First-principles data

Ca₄I₁₀Pb₃Te₂ [#164] by r2SCAN+rVV10 => share of Pb s in the valence edge 19 %
(PH3F)(BF4) [R3] by HSE06+D3 => net moment 0.00 μB per atom